DFT results

According to HSE06 hybrid DFT, GeSi2 (space group P3m1) has a computed smallest direct gap of 1.946 eV.

According to DFT-LDA, CuSn3 (space group C2/m) (at a pressure of 4 GPa) has a density of states within about 0.2 eV of the Fermi level of 0.428 states/eV per atom.

According to GGA-PBE, ordered In0.25Ga0.75P (space group P-4m2) (remark: doubtful: it includes the strain energy of another functional's geometry) has a formation energy of -0.4 eV per atom.

According to rev-vdW-DF2, SiGe3O8 (space group C2/m) has a hole mass (harmonic mean over directions) of 1.357 m_e.

According to GGA-PBEsol, ordered Hf0.5Ti0.5WMo (space group Imm2) ((001) biaxial strain, ε = -2%) has a density of states within about 0.2 eV of the Fermi level of 0.489 states/eV per atom, an energy relative to the unstrained cell of 14.21 meV/atom and a mean in-plane stress, positive in tension of -6.346 GPa.

At the PET-OMAD-S (machine-learned potential) level, In2GaAs3 (space group Imm2) (lattice parameters set to In2GaSb3 values) (remark: without LO-TO splitting) shows a highest zone-center phonon of 179 cm⁻¹.

At the r2SCAN meta-GGA level, InSn2N (space group P63/mmc) shows a computed band gap of 0.0 eV.

According to HSE06@PBE, Tl3AsSe2S (space group Cm) (+1.5% biaxial strain in the (001) plane) has a computed smallest direct gap of 0.752 eV.

According to GGA-PBEsol, FeNiB2 (space group Pmc21) ((001) plane strained biaxially by +2.25%, remaining dimensions unchanged) (remark: doubtful) has a density of states within about 0.2 eV of the Fermi level of 0.207 states/eV per atom.

According to r2SCAN meta-GGA, ordered Zr0.5Ti0.5N (space group P4/mmm) has a volume of 11 Å³ per atom.

According to HSE06 hybrid DFT, ScInO3 (space group R3c) (at a pressure of 6 GPa) has a computed band gap of 4.6 eV.

According to PET-OMAD-S+D3(BJ) (machine-learned potential), ordered Sc0.625In0.25Ga0.125N (space group Cm) has a lowest optical phonon at the zone centre (negative if imaginary) of 107.2 cm⁻¹.